First-principles data

The reaction O-H* + MoCl5 → O-MoCl4* + HCl at a full inhibitor layer of benzoic acid (bound by PhCOOH + OH* → C7H5O2* + H2O; 3.4 per nm²) on amorphous SiO2 with 4.1 OH per nm² (1.45 nm² cell) was studied in optB88-vdW//r2SCAN+rVV10 (remark: not checked against measurements; a higher saddle may lie on the way; one patch of a glass that a learned potential made; the slab has a lower form), where its ΔE<sub>TS</sub> (vs. separated reactants) equals 2.08 eV, its barrier height measured from the adsorbed state equals 2.97 eV and its increase in TS energy caused by the inhibitor, relative to the uninhibited surface, each at its best site equals 2.71 eV.
Within optB88-vdW//r2SCAN+rVV10, the reaction [C4H9S]* + MoOF4 → F* + [C4H9S]MoOF3* at a full inhibitor layer of butanethiol (bound by BuSH → C4H9S* + ½ H2; 6.1 per nm²) on clean (110) facet of W (A = 1.48 nm² per cell) (remark: not checked against measurements; from a constrained structure, not a true saddle; the top may be a constrained point on the way into the layer) is found to have a ΔE<sub>TS</sub> (vs. separated reactants) of 0.97 eV.
Within optB88-vdW//r2SCAN+rVV10, the reaction Mo(MeCp)(CO)2(NO) → O* + C8H7MoNO2* (Mo(MeCp)(CO)2(NO) = dicarbonyl(methylcyclopentadienyl)(nitrosyl)molybdenum) at a full inhibitor layer of aniline (bound by aniline → C6H6N* + ½ H2; 4.5 per nm²), less one molecule per cell, on bare TiN(100) (1.78 nm² cell) (remark: not checked against measurements; the top may be a constrained point on the way into the layer) is found to have a ΔE<sub>TS</sub> (vs. separated reactants) of -0.39 eV and an increase in TS energy caused by the inhibitor, relative to the uninhibited surface, each at its best site of 1.73 eV.
The reaction O-H* + MoCl5 → O-MoCl4* + HCl at a full inhibitor layer of ethanol (bound by EtOH + OH* → C2H5O* + H2O; 4.5 per nm²), less one molecule per cell, on hydroxylated m-ZrO<sub>2</sub>(-111), bridging OH coverage 4.5 nm⁻² (A = 1.33 nm² per cell) was studied in rev-vdW-DF2//r2SCAN+rVV10 (remark: not checked against measurements), where its ΔE<sub>TS</sub> (vs. separated reactants) equals -1.36 eV, its barrier height measured from the adsorbed state equals 0.13 eV, its increase in TS energy caused by the inhibitor, relative to the uninhibited surface, each at its best site equals 0.34 eV, its energy change of reaction from isolated reactants to adsorbed products equals -1.94 eV and its reaction energy to the fully separated products, referenced to the separated reactants equals -1.61 eV.